Simulation summary

Within HSE06 on r2SCAN geometries, an O atom (neighbours Ga at 1.81 Å (which has 3 O), Zn at 2.06 Å (4 O), In at 2.19 Å (5 O); 2.81 Å from the defect) at an O vacancy (charge +1; the missing O was bonded to 1 In, 1 Ga and 2 Zn; nearest metals Ga at 1.8 Å, Zn at 2.1 Å, Zn at 2.1 Å, In at 2.7 Å and In at 3.2 Å) in glassy InGaZnO4 (remark: not checked against measurements; a learned potential made the glass; this form is never the stable one in HSE06) is found to have an isotropic hyperfine interaction constant of the ¹⁷O nucleus of -54.7 MHz, a smallest-magnitude ¹⁷O A-tensor principal component of -38.0 MHz, an intermediate-magnitude ¹⁷O A-tensor principal component of -39.1 MHz and a largest-magnitude principal value of the ¹⁷O hyperfine tensor of -86.9 MHz.